an independent-particle absorption spectrum (r²SCAN+U, shifted to HSE06's gap) predicts that NiGeTeO6 (No. 102) (gap: HSE06, wavelength: 413, thickness: 200) has a calculated energy of the absorption threshold above the fundamental gap of 0.77 eV, a refractive index at 413 nm of 2.16 and a birefringence at a wavelength of 413 nm of 0.059.